Simulation summary

Formula	Space group	Functional	Remark	Total energy with respect to the Pbcn structure [meV per atom]
CSe2	P-3m1	DFT-HSE06	doubtful: it includes the strain energy of another functional's geometry	881.9